First-principles data

At the r2SCAN+rVV10 on rescaled PBEsol geometries level, the [001]-oriented step edge on the (110) face of cubic Cu (space group Fm-3m) (obtained from the unreconstructed stepped (320) surface with single-layer steps and 6.3 Å terraces) (remark: rough, as it depends on the slab's thickness; such dipoles came out smaller than the few measured ones) shows a dipole moment per step-edge period μ_step (positive for a work function decrease) of 0.033 D. According to DD-r2SCAN, B on Si's site in β-Si3N4 (space group P63/m) (net spin 1 μB at charge 0 and 0 μB at charge -1) (remark: such barriers missed their lab check, and real ones can be far lower) has a Marcus barrier for hole capture in charge state -1 of 0.04 eV. According to RPBE ΔSCF on r2SCAN+rVV10 geometries, a C atom (bonded to O and Co) of intact adsorbed CoCp(CO)2 on adsorbate-free (111) surface of CoSi2 with Si/Co/Si as its top three atomic layers (adsorbate coverage of 0.91 per nm²) (remark: its lab check passed, but had no case like this; partly dissociated, with a bond stretched by over 18%) has a BE(C 1s) relative to the Fermi edge with single-line experimental calibration of 286.36 eV. According to r2SCAN+rVV10, the reaction Hf(NMe2)4 → Hf(NMe2)3* + NMe2* (Hf(NMe2)4 = tetrakis(dimethylamido)hafnium) at a full inhibitor layer of 3-hexyne (bound by hexyne → C6H9* + H*; 2.6 per nm²) on bare TiSi2(001) in the C54 phase (surface cell area 1.57 nm²) (remark: the slab has a lower form) has a q_Bader of the reacting Ti atom at the transition state of 1.48 e, a q_Bader of the reacting Hf atom at the transition state of 2.33 e and a q_Bader of the reacting N atom at the transition state of -1.18 e. At the scalar-relativistic r2SCAN level, an isolated pair of neutral Rb and In atoms (lowest electronic state found, the interaction energy over the bare nuclei's repulsion) (remark: not checked against measurements) shows a screening function at an interatomic distance of 1.3 Å of 0.00331, a screening function at an interatomic distance of 1.4 Å of 0.00248, a screening function at an interatomic distance of 1.5 Å of 0.00186, a screening function at an interatomic distance of 1.6 Å of 0.00140, a screening function at an interatomic distance of 1.8 Å of 0.000795 and a screening function at an interatomic distance of 2 Å of 0.000449. At the DFT-r2SCAN level, an O atom (bonded to 1 Ga and 3 Zn; 2.85 Å from the defect) at interstitial H (charge -1; as a hydroxyl; nearest metals Zn at 2.5 Å, Ga at 2.5 Å, In at 2.6 Å, Zn at 2.6 Å and Zn at 2.9 Å) in amorphous In-Ga-Zn oxide (In:Ga:Zn = 1:3:6) (remark: not checked against measurements; a learned potential made the glass; metals trap two of the electrons, and in HSE06 such forms are almost never as stable as charge +1; includes a lasting rearrangement of the glass; without the cell's charged background, about 0.2 eV higher per unit of positive charge; with the core hole its sign may differ) shows an initial-state ΔBE(O 1s) vs. the O mean in the defect-free film of -0.47 eV and an O 1s binding energy shift in the initial-state approximation, relative to the same atom without the defect of -0.53 eV. At the rev-vdW-DF2//r2SCAN+rVV10 level, the reaction MoCl5 → MoCl4* + Cl* at a full inhibitor layer of diethyl sulfide (bound by Et2S → C2H5S* + C2H5*; 2.6 per nm²), less one molecule per cell, on pristine Mo(110) (surface cell area 1.54 nm²) (remark: not checked against measurements; an unconfirmed saddle; the inhibitors move aside, over an unknown barrier; the reference layer relaxed to a lower form) shows a ΔE‡ relative to the separated reactants of -5.83 eV and an energy barrier with respect to the adsorbed state of 0.25 eV. According to scalar-relativistic PBE0, an isolated pair of neutral I and Cs atoms (lowest electronic state found, head-on collision, by centre-of-mass energy) (remark: not checked against measurements) has a minimum interatomic separation R_min in a collision at 1000 eV of 0.753 angstrom and a minimum interatomic separation R_min in a collision at 3000 eV of 0.539 angstrom. According to transition-state theory on ωB97M-V//r2SCAN+rVV10, the reaction O-H* + (O)2AlMe* → (O)3Al* + CH4 (later ligand exchange; following O-H* + AlMe3 → O-AlMe2* + CH4 and then O-H* + O-AlMe2* → (O)2AlMe* + CH4; the grafted Al is bonded to one Al, two O and one OH of the surface) on hydroxylated α-Al2O3(0001), with 15.3 bridging OH per nm² (1.37 nm² cell) (remark: r2SCAN+rVV10 missed its lab check on barriers) has a log10[k(100 °C)/s⁻¹] of -16.4, a log10[k(200 °C)/s⁻¹] of -10.4, a log10[k(300 °C)/s⁻¹] of -6.5 and a log10[k(400 °C)/s⁻¹] of -3.7. At the r2SCAN on r2SCAN+rVV10 geometries level, a C atom (bonded to 2 H and 2 C; C-C 1.52 to 1.53 Å) of intact adsorbed BuOH on dehydrated amorphous SiO2 with strained, exposed Si sites and 1.4 free OH/nm² (adsorbate coverage of 0.69 per nm²) (remark: one small patch, and a learned potential made the glass; the surface is metastable, as it has a lower form) shows a C Bader charge (ground state) of 0.11 e, an atoms-in-molecules (AIM) charge on C with the core vacancy present and its charge counted of -1.07 e and a screening electrons gained by the adsorbate with the core hole (Bader count, which overstates charge transfer) of 0.07. At the r2SCAN+rVV10 level, an unsupported (01-12) slab of corundum-type α-Ga2O3 (space group R-3c) containing 8 cation layers (orientation given for a 5.0 × 5.0 × 13.4 Å bulk cell, each surface carrying 3 adsorbed H2O per 27 Å²) (remark: not checked against measurements) shows a surface stress f_xx (x along the 4.99 Å cell edge, tensile > 0) of -0.54 N/m, a surface stress f_⊥ (perpendicular to the 4.99 Å cell edge, positive for tension) of -0.14 N/m and a magnitude of the surface stress f_xy (x along the 4.99 Å cell edge) of 0.05 N/m. At the rev-vdW-DF2 level, the reaction 2 Co(iPr-dad)2(g) + 9 Al(CH3)3(g) + 49/6 H2(g) → Co2Al9(s) + 76/9 CH3CHCH2(g) + 8 HCN(g) + 77/3 CH4(g) (iPr-dad: 1,4-diisopropyl-1,4-diazabutadiene) (remark: this method missed its lab check, putting depositions too far uphill) shows an electronic contribution to the reaction energy of -4.22 eV, a Δ_rG at 200 °C, p_i = 1 bar for every gas of -18.60 eV, a Δ_rG at 300 °C, p_i = 1 bar for every gas of -21.59 eV and a Δ_rG at 400 °C, p_i = 1 bar for every gas of -24.48 eV.